Computed values

r²SCAN gives MoCoGe in Pnma (6 GPa) a lattice constant a of 6.053 Å, a lattice constant b of 3.679 Å, a lattice constant c of 6.942 Å, a density of 9.775 g/cm³, a mean distance to the nearest neighbour of 2.375 Å and a shortest distance from Mo to another atom of 2.548 Å.